Calculated properties

| Formula | Symmetry | Functional | Inverse screening length [Å⁻¹] |
|---|---|---|---|
| C1 K1 N1 | Cc | a fit to the RPA's screening (on r2SCAN's bands) | 1.33 |
| ZnGe2(NH3)2(CH3)2SeS3 | P1 | a fit to the RPA's screening (on r2SCAN's bands) | 1.07 |
| Ge2 Mg2 O6 | Pmma | a fit to the RPA's screening (on r2SCAN's bands) | 1.28 |
| Rb2GeF6 | P42/mnm | a fit to the RPA's screening (on r2SCAN's bands) | 1.35 |
| Al1 O4 P1 | Fmmm | a fit to the RPA's screening (on r2SCAN's bands) | 1.24 |
| alpha-Ca2SiO4 | P-3m1 | a fit to the RPA's screening (on r2SCAN's bands) | 1.41 |
| MgS | P42/mnm | a fit to the RPA's screening (on r2SCAN's bands) | 1.17 |
| ZnAl2Se4 (zinc aluminum selenide) | I-4 | a fit to the RPA's screening (on r2SCAN's bands) | 1.20 |
| C1 Mg1 N2 | Pnma | a fit to the RPA's screening (on r2SCAN's bands) | 1.41 |
| TlAgHgTe2 | Pnma | a fit to the RPA's screening (on r2SCAN's bands) | 1.18 |
| Ge1 Na1 S4 Sc1 | Pnma | a fit to the RPA's screening (on r2SCAN's bands) | 1.22 |
| Al1 B2 Lu1 O6 | C2/c | a fit to the RPA's screening (on r2SCAN's bands) | 1.55 |